{"formula": "NaVO2F2", "sg": "P21", "case": "Ti substituting for V, 1 in 4", "xc": "LDA+U", "net spin magnetization integrated over the cell [Bohr magnetons]": 1, "max. atomic spin moment m_s [Bohr magnetons]": 0.777}
{"formula": "orthorhombic Sr₄Cu₃Ga", "sg": "Pmm2", "case": "neutral vacant Sr site (Va_Sr) (next to 6 Cu, 1 Ga and 6 Sr), pure-element reservoirs, 32-atom supercell", "xc": "DFT (PBEsol)", "formation energy [eV]": 1.81}
{"formula": "rhombohedral Ca₃N₂", "sg": "R3̄c", "case": "Bi at the Ca position (Bi_Ca), 1-in-18 replacement", "xc": "DFT (PBEsol)", "substitution energy E_sub [eV]": 2.47}
{"formula": "tetragonal MgLaRhGe₂", "sg": "I4̄m2", "case": "(100) face, 12.5 Å thick layer", "xc": "DFT (PBEsol)", "surface formation energy [J m⁻²]": 1.41}
{"formula": "tetragonal Mg₅IrPt₄", "sg": "P4/mmm", "case": "neutral vacant Ir site (Va_Ir), 40-atom supercell", "xc": "HSE06 hybrid DFT", "mean density of states in a window of roughly ±0.4 eV centred on E_F [states/eV per atom]": 0.240}
{"formula": "monoclinic In₂AsSb", "sg": "C2/m", "xc": "r2SCAN+SOC", "mean density of states in a window of roughly ±0.2 eV centred on E_F [states/eV per atom]": 0.498}
{"formula": "monoclinic SrY₂F₈", "sg": "C2", "xc": "DFT-LDA", "atomic volume [Å³/atom]": 12.2}
{"formula": "Mg2CuAs2O8", "sg": "P-1", "case": "neutral O vacancy (site 4 of 4), 26-atom cell, from the pure elements", "xc": "SevenNet-l3i5 (machine-learned potential)", "formation energy [eV]": 2.66}